CrPt<sub>5</sub> in Cmmm, orthorhombic was studied in MACE-MPA-0 (machine-learned potential), where its shear modulus (Hill average) equals 86.87 GPa, its Young's modulus (Hill average) equals 232.9 GPa, its Poisson's ratio (Hill average) equals 0.341, its longitudinal speed of sound in a polycrystal equals 4.380 km/s, its transverse speed of sound in a polycrystal equals 2.154 km/s and its elastic Debye temperature equals 290.8 K.
LiScBi<sub>2</sub>O<sub>6</sub> in R3, rhombohedral was studied in SevenNet-0 (machine-learned potential), where its shear modulus (Hill average) equals 33.10 GPa, its Young's modulus (Hill average) equals 83.49 GPa, its elastic constant C11 equals 159.2 GPa, its elastic constant C12 equals 70.90 GPa, its elastic constant C13 equals 44.13 GPa and its elastic constant C33 equals 41.35 GPa.
Within DFT-PBEsol, PbIn2O4 in Fd-3m is found to have a shear modulus (Hill average) of 25.26 GPa, a Young's modulus (Hill average) of 71.07 GPa, an elastic constant C11 of 158.1 GPa, an elastic constant C12 of 112.0 GPa and an elastic constant C44 of 26.84 GPa.
Within PET-MAD-S 1.6 (machine-learned potential), Ca2AgBiS4 in P2/m (on the lattice of Ca2AgBiSe4) is found to have a shear modulus (Hill average) of 17.56 GPa, a Young's modulus (Hill average) of 45.80 GPa, a Poisson's ratio (Hill average) of 0.304, a longitudinal speed of sound in a polycrystal of 3.847 km/s, a transverse speed of sound in a polycrystal of 2.041 km/s and an elastic Debye temperature of 229.6 K.
Ta<sub>8</sub>Mg in I4/mmm, tetragonal was studied in PET-OMAD-S (machine-learned potential), where its shear modulus (Hill average) equals 31.45 GPa, its Young's modulus (Hill average) equals 88.36 GPa, its elastic constant C11 equals 170.1 GPa, its elastic constant C12 equals 146.5 GPa, its elastic constant C13 equals 144.2 GPa and its elastic constant C33 equals 186.7 GPa.
TaNbMo14 in Cmmm was studied in MACE-MPA-0 (machine-learned potential), where its shear modulus (Hill average) equals 108.5 GPa, its Young's modulus (Hill average) equals 291.0 GPa, its Poisson's ratio (Hill average) equals 0.341, its longitudinal speed of sound in a polycrystal equals 6.546 km/s, its transverse speed of sound in a polycrystal equals 3.216 km/s and its elastic Debye temperature equals 426.7 K.
Ni<sub>5</sub>B<sub>2</sub> in Cmmm, orthorhombic was studied in SevenNet-0 (machine-learned potential), where its shear modulus (Hill average) equals 56.07 GPa, its Young's modulus (Hill average) equals 153.6 GPa, its Poisson's ratio (Hill average) equals 0.369, its longitudinal speed of sound in a polycrystal equals 5.793 km/s, its transverse speed of sound in a polycrystal equals 2.637 km/s and its elastic Debye temperature equals 421.3 K.
Within PET-OMat-S (machine-learned potential), Co<sub>5</sub>Pd in P-3m1, trigonal is found to have a shear modulus (Hill average) of 90.98 GPa, a Young's modulus (Hill average) of 233.2 GPa, an elastic constant C11 of 333.8 GPa, an elastic constant C12 of 122.6 GPa, an elastic constant C13 of 86.81 GPa and an elastic constant C33 of 340.0 GPa.
Within SevenNet-l3i5 (machine-learned potential), Be2HgZn2Se5 in R3m is found to have a shear modulus (Hill average) of 22.31 GPa, a Young's modulus (Hill average) of 58.89 GPa, an elastic constant C11 of 80.68 GPa, an elastic constant C12 of 36.88 GPa, an elastic constant C13 of 34.98 GPa and an elastic constant C33 of 123.7 GPa.
Within PET-OMAD-S (machine-learned potential), Sc4ZnC2Pb in P-6m2 is found to have a shear modulus (Hill average) of 40.80 GPa, a Young's modulus (Hill average) of 104.0 GPa, an elastic constant C11 of 156.6 GPa, an elastic constant C12 of 51.97 GPa, an elastic constant C13 of 39.13 GPa and an elastic constant C33 of 124.8 GPa.
Be2Mg3SSe4 in I-4m2 was studied in DFT-r2SCAN, where its shear modulus (Hill average) equals 25.98 GPa, its Young's modulus (Hill average) equals 68.50 GPa, its elastic constant C11 equals 107.2 GPa, its elastic constant C12 equals 26.00 GPa and its elastic constant C13 equals 49.99 GPa.
Within SevenNet-l3i5+D3(BJ) (machine-learned potential), TiGeO<sub>4</sub> in I-4m2, tetragonal is found to have a shear modulus (Hill average) of 60.16 GPa, a Young's modulus (Hill average) of 162.5 GPa, an elastic constant C11 of 305.8 GPa, an elastic constant C12 of 119.2 GPa, an elastic constant C13 of 142.6 GPa and an elastic constant C33 of 219.7 GPa.
Within SevenNet-0 (machine-learned potential), BaLaBiZrO6 in R3 is found to have a shear modulus (Hill average) of 27.19 GPa, a Young's modulus (Hill average) of 72.54 GPa, an elastic constant C11 of 139.6 GPa, an elastic constant C12 of 82.40 GPa, an elastic constant C13 of 41.58 GPa and an elastic constant C33 of 85.26 GPa.
Ga<sub>2</sub>Al<sub>4</sub>P<sub>3</sub>As<sub>3</sub> in P3m1, trigonal was studied in MACE-MPA-0 (machine-learned potential), where its shear modulus (Hill average) equals 37.26 GPa, its Young's modulus (Hill average) equals 97.34 GPa, its elastic constant C11 equals 133.2 GPa, its elastic constant C12 equals 64.30 GPa, its elastic constant C13 equals 47.38 GPa and its elastic constant C33 equals 170.3 GPa.
MnFeCoPt in I-4m2, tetragonal (using the MnFeCoNi cell parameters) was studied in SevenNet-l3i5 (machine-learned potential), where its shear modulus (Hill average) equals 108.8 GPa, its Young's modulus (Hill average) equals 299.1 GPa, its elastic constant C11 equals 409.8 GPa, its elastic constant C12 equals 339.8 GPa, its elastic constant C13 equals 389.7 GPa and its elastic constant C33 equals 726.7 GPa.
Within PET-MAD-S 1.6 (machine-learned potential), LiIn<sub>2</sub>BiSe<sub>2</sub> in I-4m2, tetragonal is found to have a shear modulus (Hill average) of 16.34 GPa, a Young's modulus (Hill average) of 42.27 GPa, an elastic constant C11 of 62.81 GPa, an elastic constant C12 of 20.88 GPa, an elastic constant C13 of 25.96 GPa and an elastic constant C33 of 40.57 GPa.